Relaxed structures from a DFT study of Se on P's site at the In core of the 30° Shockley partial in InP (F-43m)

They can include metastable forms and reference structures, such as a clean host or a free molecule. Learned potentials proposed many of the starting structures, and made any amorphous part.

The defect in the dipole's cell (In288P287Se, charge -1), relaxed in r2SCAN:
576
Lattice="22.3452 -20.4671 0.9988 21.172 20.4671 -0.9253 0 0 16.707" pbc="T T T"
P 13.005 9.789 -0.407
In 27.547 7.22 -0.253
P 27.514 9.774 -0.255
In 15.433 10.625 -0.278
In 29.907 10.644 -0.338
P 15.467 13.192 -0.25
P 17.896 6.386 -0.229
P 25.143 6.373 -0.195
In 20.313 7.224 -0.192
P 20.286 9.78 -0.208
In 22.699 10.626 -0.202
P 22.701 13.183 -0.162
In 17.893 14.039 -0.174
In 25.107 14.034 -0.197
In 25.215 3.819 -0.134
P 17.964 16.601 -0.08
P 25.132 16.589 -0.111
In 20.392 17.466 -0.056
In 15.858 0.44 0.035
In 22.937 0.413 0.023
P 13.521 -0.481 0.141
In 27.99 -2.98 0.235
In 13.548 -3.034 0.294
P 30.526 -7.228 0.39
P 32.97 -3.744 0.371
In 11.177 -6.565 0.487
In 32.944 -6.329 0.485
P 11.226 -4.051 0.497
P 8.739 -7.284 0.623
In 6.349 -3.005 0.742
In 35.403 -2.937 0.849
P 6.394 -0.443 0.877
In 4.063 0.47 0.996
P 42.967 -0.442 1.102
In 40.584 0.429 1.178
P 4.406 3.004 1.246
P 35.601 -0.398 1.291
In 6.862 3.832 1.307
P 6.922 6.39 1.419
In 35.916 3.918 1.548
P 9.974 -0.639 1.641
P 35.969 6.459 1.567
In 9.361 7.205 1.617
P 11.892 2.921 1.719
P 33.519 3.14 1.699
In 31.142 7.292 1.709
P 31.131 9.835 1.734
In 11.794 10.669 1.663
In 14.303 3.822 1.845
P 14.244 6.381 1.762
P 28.762 6.388 1.83
In 16.668 7.225 1.849
P 16.654 9.785 1.82
In 26.312 10.626 1.84
In 28.82 3.83 1.894
P 21.526 6.375 1.903
In 23.936 7.222 1.894
P 23.905 9.778 1.883
In 19.074 10.629 1.879
P 19.093 13.19 1.917
P 26.307 13.181 1.877
In 21.509 14.042 1.935
P 31.262 -0.45 1.981
P 19.186 2.974 1.954
P 26.426 2.97 1.958
In 21.596 3.82 1.969
P 21.568 16.6 2.029
In 23.98 17.468 2.002
P 24.174 -0.442 2.108
In 12.245 0.411 2.145
In 19.347 0.425 2.133
In 26.571 0.416 2.072
P 16.948 -0.428 2.184
P 19.533 -17.479 2.303
In 21.943 -16.614 2.253
P 22.007 -14.058 2.337
In 24.425 -13.208 2.342
In 21.995 -6.391 2.339
P 21.927 -3.837 2.262
In 17.102 -2.98 2.298
In 24.339 -2.992 2.269
In 33.493 0.679 2.347
In 17.204 -13.181 2.404
P 17.203 -10.631 2.428
P 24.445 -10.649 2.371
In 19.612 -9.788 2.377
In 26.867 -9.807 2.415
P 19.583 -7.235 2.358
P 26.855 -7.247 2.383
In 14.753 -6.403 2.448
P 14.709 -3.849 2.408
P 29.228 -3.837 2.354
In 31.644 -2.951 2.396
In 29.276 -6.396 2.459
In 9.964 -3.101 2.483
P 31.726 -10.684 2.559
In 12.375 -9.816 2.569
P 12.358 -7.268 2.611
P 34.162 -7.219 2.598
In 7.534 -6.436 2.719
In 36.595 -6.403 2.825
P 7.561 -3.886 2.78
In 7.827 0.428 2.809
P 36.659 -3.839 2.911
In 39.107 -3.008 3.016
P 2.976 -0.44 3.104
P 39.365 -0.456 3.237
In 0.591 0.437 3.165
In 36.977 0.381 3.364
P 8.134 2.929 3.378
P 37.098 2.964 3.579
In 10.593 3.723 3.749
P 10.584 6.309 3.726
In 34.77 7.282 3.674
In 32.372 3.995 3.817
P 32.343 6.52 3.801
In 13 7.21 3.833
P 13.006 9.786 3.77
In 29.924 10.659 3.835
P 17.889 6.372 3.949
In 27.554 7.238 3.919
P 27.525 9.793 3.92
In 15.43 10.632 3.898
P 15.457 13.199 3.922
P 15.527 2.969 3.971
P 30.034 2.97 3.967
In 17.953 3.815 4.027
In 25.215 3.823 4.039
P 25.152 6.379 3.979
In 20.307 7.22 3.986
P 20.288 9.779 3.967
In 22.701 10.63 3.974
P 22.717 13.19 4.012
In 17.882 14.038 4.007
In 25.126 14.049 3.98
In 30.114 0.391 4.108
P 22.816 2.97 4.064
P 17.947 16.599 4.108
P 25.192 16.611 4.062
In 20.369 17.462 4.125
P 27.728 -0.451 4.197
P 20.583 -0.438 4.208
In 15.659 0.424 4.235
In 22.975 0.419 4.189
P 23.131 -17.473 4.339
In 25.554 -16.611 4.342
In 20.718 -2.989 4.345
In 18.319 -16.621 4.399
P 25.629 -14.054 4.434
In 20.8 -13.205 4.43
P 23.206 -7.242 4.434
In 18.378 -6.392 4.45
P 18.318 -3.84 4.38
P 25.561 -3.846 4.376
In 27.978 -2.994 4.417
P 13.222 -0.437 4.368
P 18.39 -14.061 4.476
In 28.056 -13.209 4.5
P 20.812 -10.647 4.462
P 28.09 -10.646 4.515
In 16.002 -9.793 4.529
In 23.228 -9.799 4.456
P 15.976 -7.245 4.52
In 25.625 -6.402 4.46
P 32.986 -3.731 4.537
In 13.477 -2.985 4.475
P 13.601 -10.647 4.627
In 30.518 -9.798 4.627
P 30.53 -7.222 4.565
In 11.114 -6.357 4.673
In 32.949 -6.317 4.656
P 11.06 -3.768 4.692
P 8.733 -7.257 4.799
In 6.436 -2.999 4.91
In 35.45 -2.979 5.012
P 6.738 -0.441 5.002
In 4.298 0.428 5.138
In 33.586 0.659 5.143
P 42.882 -0.444 5.292
In 40.497 0.431 5.369
P 4.444 2.983 5.413
P 35.829 -0.476 5.481
In 6.885 3.816 5.463
P 6.933 6.38 5.583
In 35.95 3.904 5.682
P 35.978 6.449 5.745
In 9.366 7.205 5.784
In 11.794 10.669 5.836
P 11.842 2.884 5.924
P 33.565 3.108 5.87
P 14.231 6.358 5.943
In 31.136 7.301 5.907
P 31.128 9.842 5.917
In 14.272 3.791 6.035
In 28.81 3.835 6.032
P 28.756 6.392 6.003
In 16.657 7.212 6.024
P 16.651 9.774 5.992
In 26.31 10.62 6.018
P 19.192 2.974 6.127
P 26.418 2.97 6.132
In 21.602 3.82 6.144
P 21.528 6.375 6.078
In 23.937 7.22 6.067
P 23.903 9.775 6.059
In 19.072 10.622 6.053
P 19.098 13.183 6.087
P 26.3 13.174 6.06
In 21.512 14.041 6.105
P 31.465 -0.38 6.182
P 21.577 16.6 6.191
In 23.988 17.477 6.159
P 16.968 -0.437 6.282
P 24.149 -0.446 6.302
In 19.361 0.424 6.269
In 26.537 0.417 6.272
In 21.924 -16.612 6.43
P 21.923 -3.839 6.448
In 24.334 -2.996 6.449
P 19.512 -17.479 6.476
P 22 -14.056 6.513
In 24.417 -13.198 6.519
P 24.445 -10.641 6.547
P 19.581 -7.236 6.542
In 21.993 -6.393 6.52
P 14.709 -3.857 6.535
P 29.255 -3.815 6.526
In 17.1 -2.987 6.455
In 17.209 -13.184 6.576
P 17.204 -10.633 6.613
In 19.613 -9.79 6.557
In 26.869 -9.798 6.595
P 26.864 -7.236 6.559
In 14.758 -6.409 6.606
In 29.287 -6.379 6.633
In 31.674 -2.908 6.558
In 12.097 0.397 6.562
P 31.727 -10.685 6.733
In 12.373 -9.818 6.707
P 12.359 -7.273 6.701
P 34.159 -7.22 6.772
In 7.528 -6.451 6.909
In 9.927 -3.097 6.919
In 36.593 -6.412 7.008
P 7.529 -3.906 7.001
P 36.652 -3.85 7.112
In 39.091 -2.998 7.201
P 3.006 -0.428 7.191
In 7.683 0.448 7.234
In 0.614 0.437 7.276
P 39.313 -0.444 7.461
In 36.929 0.462 7.577
P 8.089 2.966 7.579
P 9.931 -0.629 7.749
P 37.102 3.012 7.763
In 34.759 7.288 7.842
In 10.563 3.742 7.941
P 10.574 6.323 7.905
P 13.005 9.788 7.944
In 32.358 3.907 7.957
P 32.353 6.458 7.967
In 12.996 7.212 8.008
In 29.907 10.644 8.017
P 15.558 2.973 8.144
P 29.996 3.004 8.132
P 17.896 6.386 8.125
In 27.547 7.219 8.101
P 20.286 9.781 8.145
P 27.514 9.774 8.099
In 15.435 10.619 8.073
P 15.472 13.184 8.091
In 30.173 0.458 8.21
P 22.813 2.967 8.245
In 17.968 3.833 8.198
In 25.216 3.819 8.219
P 25.143 6.373 8.159
In 20.313 7.224 8.161
In 22.698 10.626 8.151
P 22.7 13.183 8.191
In 17.895 14.035 8.178
In 25.106 14.034 8.157
P 25.132 16.589 8.242
P 27.785 -0.435 8.345
P 17.971 16.596 8.269
In 20.397 17.465 8.296
P 20.535 -0.434 8.393
In 15.857 0.44 8.389
In 22.938 0.413 8.376
P 23.136 -17.474 8.501
In 25.562 -16.614 8.499
P 25.572 -3.839 8.55
In 20.7 -2.985 8.523
P 13.52 -0.481 8.494
In 18.334 -16.613 8.581
P 25.631 -14.057 8.599
In 20.803 -13.202 8.61
P 20.818 -10.645 8.64
In 23.233 -9.797 8.635
P 23.214 -7.24 8.611
In 18.363 -6.388 8.628
In 25.632 -6.396 8.635
P 18.294 -3.833 8.559
In 13.548 -3.033 8.648
In 27.988 -2.981 8.582
P 18.394 -14.056 8.654
In 28.062 -13.223 8.666
P 28.09 -10.656 8.689
In 15.985 -9.791 8.704
P 15.955 -7.237 8.7
P 30.525 -7.228 8.741
P 32.969 -3.744 8.711
P 13.574 -10.626 8.802
In 30.516 -9.805 8.802
In 11.177 -6.564 8.842
In 32.944 -6.33 8.832
P 11.225 -4.05 8.851
P 8.738 -7.284 8.977
In 6.349 -3.005 9.095
In 35.407 -2.952 9.176
P 6.394 -0.443 9.231
In 4.062 0.469 9.35
P 42.971 -0.443 9.455
In 40.585 0.426 9.511
P 35.615 -0.407 9.607
P 4.405 3.004 9.599
In 6.861 3.832 9.661
P 6.921 6.39 9.773
In 35.924 3.901 9.864
P 35.97 6.445 9.914
P 9.973 -0.638 9.998
In 9.361 7.204 9.97
In 11.794 10.665 10.015
P 11.891 2.921 10.072
P 33.522 3.133 10.051
P 14.244 6.381 10.115
In 31.143 7.288 10.06
P 31.131 9.832 10.088
In 14.302 3.822 10.198
In 28.823 3.828 10.245
P 28.762 6.386 10.184
In 16.668 7.223 10.203
In 23.935 7.222 10.247
P 16.654 9.784 10.175
P 23.904 9.778 10.236
In 19.075 10.627 10.233
In 26.311 10.626 10.194
P 26.306 13.181 10.23
P 31.267 -0.446 10.336
P 19.185 2.974 10.307
P 26.428 2.97 10.312
In 21.596 3.821 10.322
P 21.525 6.376 10.256
P 19.094 13.188 10.271
In 21.509 14.041 10.29
In 26.571 0.417 10.422
P 21.569 16.6 10.383
In 23.982 17.468 10.357
P 16.948 -0.429 10.538
P 24.174 -0.442 10.462
In 12.245 0.411 10.499
In 19.346 0.425 10.487
In 21.941 -16.616 10.603
P 21.927 -3.838 10.615
In 24.339 -2.993 10.622
In 33.517 0.66 10.638
P 19.531 -17.483 10.65
P 22.006 -14.06 10.689
In 17.203 -13.186 10.749
In 24.424 -13.21 10.694
P 24.444 -10.651 10.724
In 19.611 -9.791 10.729
P 19.583 -7.237 10.711
P 26.853 -7.247 10.736
In 21.994 -6.392 10.692
P 29.224 -3.838 10.705
In 17.101 -2.98 10.652
In 31.637 -2.951 10.724
P 17.202 -10.635 10.78
In 26.865 -9.808 10.768
In 14.753 -6.404 10.802
In 29.274 -6.398 10.808
P 14.709 -3.849 10.761
In 9.964 -3.101 10.837
P 31.725 -10.685 10.912
In 12.374 -9.816 10.923
P 34.161 -7.221 10.949
P 12.357 -7.269 10.965
In 7.533 -6.435 11.073
P 7.56 -3.886 11.134
In 36.602 -6.429 11.166
P 36.676 -3.855 11.235
In 7.827 0.428 11.164
In 39.125 -3.024 11.367
P 2.975 -0.44 11.459
In 0.591 0.438 11.517
P 39.394 -0.47 11.595
In 37.048 0.429 11.561
P 8.133 2.929 11.732
P 37.098 2.973 11.925
In 34.773 7.275 12.02
In 10.593 3.722 12.102
P 10.584 6.309 12.08
P 13.006 9.786 12.124
In 32.374 3.995 12.168
P 32.345 6.518 12.154
In 13 7.209 12.186
In 29.924 10.659 12.187
P 15.527 2.969 12.324
P 30.036 2.967 12.322
P 17.888 6.373 12.304
P 25.151 6.379 12.332
In 20.306 7.22 12.339
In 27.553 7.238 12.272
P 20.287 9.779 12.322
P 27.524 9.792 12.273
In 15.431 10.629 12.253
In 22.701 10.63 12.328
P 15.456 13.198 12.278
In 25.126 14.05 12.334
P 22.816 2.97 12.417
In 17.952 3.815 12.38
In 25.215 3.823 12.392
P 22.717 13.19 12.367
In 17.884 14.032 12.362
P 25.192 16.611 12.417
In 22.974 0.419 12.542
In 30.105 0.388 12.462
P 17.95 16.596 12.467
In 20.373 17.463 12.48
P 27.725 -0.454 12.551
P 20.582 -0.438 12.561
In 15.659 0.424 12.589
P 23.13 -17.472 12.691
In 18.33 -16.617 12.746
In 25.554 -16.611 12.695
P 18.318 -3.841 12.733
P 25.561 -3.847 12.73
In 20.718 -2.989 12.699
P 13.222 -0.437 12.722
P 18.388 -14.06 12.826
P 25.628 -14.055 12.787
In 20.8 -13.205 12.782
P 20.812 -10.647 12.815
In 23.228 -9.8 12.809
P 23.206 -7.243 12.788
In 18.378 -6.393 12.802
In 25.625 -6.403 12.814
In 13.477 -2.985 12.828
In 27.978 -2.997 12.772
In 28.055 -13.211 12.853
P 28.087 -10.648 12.868
In 16.002 -9.796 12.88
P 15.976 -7.247 12.873
P 30.521 -7.228 12.919
P 32.952 -3.745 12.89
P 13.602 -10.653 12.978
In 30.516 -9.804 12.981
In 11.114 -6.357 13.026
In 32.939 -6.342 13.009
P 11.06 -3.769 13.046
P 8.733 -7.257 13.152
In 35.428 -3.162 13.34
In 6.436 -2.999 13.264
P 6.738 -0.441 13.356
In 33.513 0.694 13.436
In 4.297 0.429 13.493
P 42.881 -0.442 13.647
In 40.504 0.451 13.729
Se 35.902 -0.498 13.849
P 4.444 2.983 13.766
In 6.885 3.816 13.816
P 6.933 6.379 13.936
In 35.946 3.904 14.033
P 35.98 6.447 14.096
In 9.366 7.204 14.138
P 33.565 3.111 14.236
In 11.793 10.666 14.191
P 11.842 2.884 14.278
P 14.231 6.358 14.297
In 31.134 7.303 14.259
P 16.65 9.776 14.348
P 31.127 9.842 14.268
In 14.272 3.791 14.389
In 28.808 3.835 14.386
P 21.527 6.374 14.431
P 28.755 6.392 14.355
In 16.657 7.213 14.379
In 23.937 7.22 14.421
P 23.903 9.775 14.413
In 19.072 10.622 14.408
In 26.31 10.62 14.371
P 19.097 13.183 14.444
P 26.3 13.174 14.413
P 31.462 -0.39 14.544
P 19.192 2.974 14.481
P 26.417 2.971 14.484
In 21.601 3.82 14.497
In 21.512 14.041 14.46
P 21.577 16.601 14.547
In 23.988 17.477 14.514
P 16.968 -0.437 14.635
In 19.361 0.424 14.622
In 26.534 0.418 14.628
P 24.147 -0.446 14.654
P 19.513 -17.465 14.831
In 21.931 -16.608 14.784
P 21.924 -3.839 14.801
In 17.1 -2.988 14.808
In 24.335 -2.996 14.804
P 22.001 -14.052 14.867
In 17.211 -13.183 14.929
In 24.418 -13.197 14.873
P 24.445 -10.64 14.9
In 19.613 -9.79 14.91
In 26.869 -9.798 14.949
P 19.581 -7.236 14.896
P 26.863 -7.236 14.913
In 21.993 -6.393 14.873
P 14.709 -3.858 14.888
P 29.254 -3.816 14.883
In 31.672 -2.917 14.937
In 12.099 0.398 14.916
P 17.203 -10.633 14.965
In 14.758 -6.41 14.959
In 29.286 -6.381 14.991
P 31.726 -10.686 15.087
In 12.374 -9.821 15.058
P 12.36 -7.275 15.054
P 34.157 -7.221 15.129
In 7.528 -6.451 15.262
In 9.928 -3.097 15.272
In 36.594 -6.422 15.37
P 7.529 -3.905 15.355
P 36.644 -3.847 15.479
P 3.005 -0.427 15.545
In 39.09 -3.003 15.555
In 0.614 0.44 15.632
In 7.683 0.448 15.587
P 39.319 -0.443 15.813
P 8.089 2.967 15.933
P 9.932 -0.629 16.1
In 37.004 0.54 16.118
P 37.106 3.07 16.133
In 34.759 7.288 16.197
In 10.563 3.743 16.295
In 32.351 3.916 16.325
P 10.574 6.323 16.259
P 32.351 6.464 16.319
In 12.996 7.213 16.363
P 15.558 2.973 16.497
P 29.993 3.004 16.485
In 30.169 0.46 16.575
P 22.812 2.966 16.597
In 17.969 3.833 16.552
P 20.535 -0.434 16.746
P 27.782 -0.434 16.697
P 23.137 -17.473 16.856
In 18.354 -16.59 16.944
In 25.563 -16.613 16.853
P 18.294 -3.833 16.912
P 25.573 -3.838 16.904
In 20.7 -2.985 16.876
P 25.631 -14.056 16.953
P 18.399 -14.039 17.011
In 20.81 -13.194 16.965
In 28.062 -13.222 17.02
P 28.09 -10.656 17.043
P 20.821 -10.639 16.994
In 23.235 -9.794 16.989
P 23.215 -7.238 16.965
In 18.363 -6.388 16.981
In 25.633 -6.394 16.99
In 15.986 -9.791 17.059
P 15.955 -7.237 17.053
P 13.575 -10.626 17.154
In 30.517 -9.804 17.157
